{"formula": "decomposition of surface-bound PtCl2(CO)2 to surface-bound PtCl(CO)2 and Cl on Si-terminated PtSi(011) (b < a < c) bearing an I precoverage of 5.7 per nm²", "case": "1.58 nm² cell", "xc": "optB88-vdW//rev-vdW-DF2", "remark": "the same calculation in rev-vdW-DF2 missed its lab check on clean surfaces' barriers; the surface itself rearranges; it may split as it lands; the barrier may be far too high, as the top wasn't joined to the reactant; no saddle, as the path falls straight to the products", "energy barrier of the proposed pathway from the adsorbed reactant [eV]": 0.81}
{"formula": "elementary step Ir(hfac)* → Ir* + hfac* on the Ir(100) surface", "case": "hfac: hexafluoroacetylacetonate", "xc": "optB88-vdW//rev-vdW-DF2", "remark": "the same calculation in rev-vdW-DF2 missed its lab check; an earlier saddle may be higher; no saddle was found on the path", "energy barrier of the proposed pathway from the adsorbed reactant [eV]": 0.75}
{"formula": "Hf(NH)F* → Hf(HF)N* on Hf/N-terminated HfN(100)", "xc": "rev-vdW-DF2", "remark": "this method missed its lab check; probably too high; no saddle, and the path may rise further; a reactant or product has no intact minimum", "energy barrier of the proposed pathway from the adsorbed reactant [eV]": 3.03}
{"formula": "the reaction AlH(CH3)2* → Al(CH3)2* + H* on Al-terminated γ-TiAl(110) precovered with 3.7 CH3CH(CH3)O per nm²", "case": "1.37 nm² cell", "xc": "rev-vdW-DF2", "remark": "this method missed its lab check on clean surfaces' barriers; an adsorbed state may be short-lived; the layer rearranges into a higher form than its reference, and a lower one may exist; the search may have missed a lower arrangement of the layer; the barrier may be far too high, as the top wasn't joined to the reactant; no saddle, as the path falls straight to the products; further bonds break past the saddle", "energy barrier of the proposed pathway from the adsorbed reactant [eV]": 0.54}
{"formula": "the reaction TiCpCl3* → Ti(cyclo[CCHCHCHCH])Cl3* + H* on Si-terminated C54-TiSi2(111) precovered with 13.9 H per nm²", "case": "1.36 nm² cell", "xc": "RPBE//rev-vdW-DF2", "remark": "the surface itself rearranges; the layer rearranges into a higher form than its reference, and a lower one may exist; may include a further rebuilding of the surface; no saddle was found on the path; the reactant is unbound in this method, so this means little", "energy barrier of the proposed pathway from the adsorbed reactant [eV]": 1.78}
{"formula": "the reaction Rh(Me-amd)(CO)2* → Rh(CO)2* + Me-amd* on Rh(111) precovered with 5.1 C2H5 per nm²", "case": "1.57 nm² cell, Me-amd: N,N'-dimethylacetamidinate", "xc": "rev-vdW-DF2", "remark": "this method missed its lab check on clean surfaces' barriers; a ligand is bound by another atom than usual; no saddle, and the path may rise further", "energy barrier of the proposed pathway from the adsorbed reactant [eV]": 1.35}
{"formula": "the reaction Co(iPr-dad)* → Co* + iPr-dad* on Co/Si-terminated CoSi2(110)", "case": "iPr-dad: 1,4-diisopropyl-1,4-diazabutadiene", "xc": "RPBE//rev-vdW-DF2", "remark": "no saddle was found on the path", "energy barrier of the proposed pathway from the adsorbed reactant [eV]": 0.26}
{"formula": "the reaction SiH3N(CH3)2* → N(CH3)2* + SiH3* on Ru/Si-terminated CsCl-type RuSi(110) precovered with 3.1 PF3 per nm²", "case": "0.97 nm² cell", "xc": "optB88-vdW//rev-vdW-DF2", "remark": "the same calculation in rev-vdW-DF2 missed its lab check on clean surfaces' barriers; the surface itself rearranges; no saddle was found on the path", "energy barrier of the proposed pathway from the adsorbed reactant [eV]": 0.86, "maximum energy along the proposed reaction path, relative to the gas-phase reactant [eV]": -0.62, "shift in the gas-referenced energy maximum of the proposed path relative to the clean surface [eV]": 0.30}